DFT results

compound	case	method	remark	result
rutile TiO2 supercell (8 formula units) with 1 Be and 1 W substituting for Ti atoms	most stable configuration found, fully relaxed cell, P1 symmetry, parent rutile axes a ≤ b, monodomain response at 0 K and fixed strain	LDA	the same calculation in r2SCAN+rVV10 missed its lab check; the rutile cell is partly reconstructed; the cell is polar, so this may be a frozen ferroelectric's response; undoped rutile TiO2 comes out much too soft	permittivity between fields of ±1 MV/cm (along b) 73.6; polarization induced by 1 MV/cm (along b, in the stiffer sense) 6.25 μC/cm²; energy density stored at 1 MV/cm (along b, in the stiffer sense) 3.10 J/cm³; polarization induced by 1 MV/cm (along b, in the softer sense) 6.60 μC/cm²; energy density stored at 1 MV/cm (along b, in the softer sense) 3.33 J/cm³
perovskite SrTiO3 with 1 La for Sr and 1 Al for Ti in 4 formula units	lowest arrangement found, stress-free, space group P2, pseudocubic axes a ≤ b ≤ c, single domain at 0 K and fixed strain	LDA	the same calculation in r2SCAN+rVV10 missed its lab check; functionals disagree on whether it's polar; omits the quantum motion that keeps real SrTiO3 non-polar	permittivity between fields of ±1 MV/cm (along b) 115; polarization induced by 1 MV/cm (along b) 10.08 μC/cm²; energy density stored at 1 MV/cm (along b) 4.18 J/cm³
RP-structured Ca3Hf2O7	(001) film at 0% biaxial strain, space group Cmc21, the ideal Ruddlesden-Popper cell's axes a ≤ b, single domain at 0 K and fixed strain	r2SCAN+rVV10 with PBEsol's Born charges and ε∞	not checked against measurements	permittivity between fields of ±1 MV/cm (normal to the film) 18.7; polarization induced by 1 MV/cm (normal to the film) 1.56 μC/cm²; energy density stored at 1 MV/cm (normal to the film) 0.78 J/cm³
TiO2 in its rutile form	(101) film strained 50% of the way to the lattice of RuO2, space group P21/c, the ideal rutile cell's axes, single domain at 0 K and fixed strain	PBEsol	the same calculation in r2SCAN+rVV10 missed its lab check; undoped rutile TiO2 comes out much too soft	permittivity between fields of ±1 MV/cm (normal to the film) 340; polarization induced by 1 MV/cm (normal to the film) 30.01 μC/cm²; energy density stored at 1 MV/cm (normal to the film) 10.79 J/cm³
rutile TiO2 with 2 Ti replaced by Y and 2 interstitial hydrogen in a supercell of 8 formula units	lowest arrangement found, stress-free, space group Ima2, the ideal rutile cell's axes a ≤ b, single domain at 0 K and fixed strain	LDA	the same calculation in r2SCAN+rVV10 missed its lab check; undoped rutile TiO2 comes out much too soft	permittivity between fields of ±1 MV/cm (along c) 53.2; polarization induced by 1 MV/cm (along c) 4.62 μC/cm²; energy density stored at 1 MV/cm (along c) 2.31 J/cm³
rutile TiO2 supercell (8 formula units) with 2 Ta substituting for Ti and 2 N for O	most stable configuration found, fully relaxed cell, P1 symmetry, parent rutile axes a ≤ b, monodomain response at 0 K and fixed strain	PBEsol	the same calculation in r2SCAN+rVV10 missed its lab check; the cell is polar, so this may be a frozen ferroelectric's response; undoped rutile TiO2 comes out much too soft	permittivity between fields of ±1 MV/cm (along b) 169; polarization induced by 1 MV/cm (along b, in the stiffer sense) 12.84 μC/cm²; energy density stored at 1 MV/cm (along b, in the stiffer sense) 5.92 J/cm³; polarization induced by 1 MV/cm (along b, in the softer sense) 16.86 μC/cm²; energy density stored at 1 MV/cm (along b, in the softer sense) 8.48 J/cm³
rutile-phase TiO2 with 1 substitutional Si on the Ti sublattice per 8-formula-unit supercell	(101)-oriented film, in-plane lattice fixed to that of MoO2, space group P1, axes as in undistorted rutile, single-domain state at 0 K, strain held fixed	PBEsol	the same calculation in r2SCAN+rVV10 missed its lab check; the cell is polar, so this may be a frozen ferroelectric's response; undoped rutile TiO2 comes out much too soft	permittivity between fields of ±1 MV/cm (normal to the film) 60.4; polarization induced by 1 MV/cm (normal to the film, in the stiffer sense) 5.22 μC/cm²; energy density stored at 1 MV/cm (normal to the film, in the stiffer sense) 2.60 J/cm³
TiO2/SiO2 superlattice (rutile phase, (001) stacking)	1 and 1 cation planes in turn, stress-free, space group Cmmm, the ideal rutile cell's axes a ≤ b, single domain at 0 K and fixed strain	PBEsol	the same calculation in r2SCAN+rVV10 missed its lab check; undoped rutile TiO2 comes out much too soft	permittivity between fields of ±1 MV/cm (normal to the layers) 174; polarization induced by 1 MV/cm (normal to the layers) 15.34 μC/cm²; energy density stored at 1 MV/cm (normal to the layers) 5.41 J/cm³
perovskite CaTiO3 supercell of 8 formula units with 1 Ti replaced by Y and another 1 by Ta	minimum-energy configuration among those sampled, fully optimized, P1 symmetry, a ≤ b ≤ c in pseudocubic notation, monodomain, clamped-cell response at 0 K	LDA	the same calculation in r2SCAN+rVV10 missed its lab check; the cell is polar, so this may be a frozen ferroelectric's response; r2SCAN+rVV10 overestimates undoped CaTiO3's permittivity	permittivity between fields of ±1 MV/cm (along b) 115; polarization induced by 1 MV/cm (along b, in the stiffer sense) 9.45 μC/cm²; energy density stored at 1 MV/cm (along b, in the stiffer sense) 4.04 J/cm³; polarization induced by 1 MV/cm (along b, in the softer sense) 10.75 μC/cm²; energy density stored at 1 MV/cm (along b, in the softer sense) 4.89 J/cm³
perovskite-phase SrHfO3	coherent (111) film at -2% biaxial strain, one P21/c domain, pseudocubic axes a, b, c from shortest to longest, 0 K, strain held constant	PBEsol	not checked against measurements	permittivity between fields of ±1 MV/cm (normal to the film) 29.8; polarization induced by 1 MV/cm (normal to the film) 2.55 μC/cm²; energy density stored at 1 MV/cm (normal to the film) 1.28 J/cm³
rutile TiO2 with 2 Bi for Ti and 1 O vacancy in 8 formula units	lowest arrangement found, stress-free, space group Cm, the ideal rutile cell's axes a ≤ b, single domain at 0 K and fixed strain	LDA	the same calculation in r2SCAN+rVV10 missed its lab check; the cell is polar, so this may be a frozen ferroelectric's response; undoped rutile TiO2 comes out much too soft	permittivity between fields of ±1 MV/cm (along c) 39.5; polarization induced by 1 MV/cm (along c, in the stiffer sense) 3.39 μC/cm²; energy density stored at 1 MV/cm (along c, in the stiffer sense) 1.69 J/cm³; polarization induced by 1 MV/cm (along c, in the softer sense) 3.42 μC/cm²; energy density stored at 1 MV/cm (along c, in the softer sense) 1.71 J/cm³
16-formula-unit anatase TiO2 cell containing 2 Er_Ti and 1 oxygen vacancy (V_O)	most stable of the configurations tested, unstressed P1 structure, axes as in ideal anatase with a ≤ b, single-domain constant-strain values at 0 K	PBEsol	the same calculation in r2SCAN+rVV10 missed its lab check; the anatase cell is probably only metastable; functionals disagree on whether it's polar; seems to include a switch that may be irreversible; the cell is polar, so this may be a frozen ferroelectric's response	permittivity between fields of ±1 MV/cm (along a) 77.3; polarization induced by 1 MV/cm (along a, in the stiffer sense) 4.40 μC/cm²; energy density stored at 1 MV/cm (along a, in the stiffer sense) 2.15 J/cm³; polarization induced by 1 MV/cm (along a, in the softer sense) 9.11 μC/cm²; energy density stored at 1 MV/cm (along a, in the softer sense) 2.28 J/cm³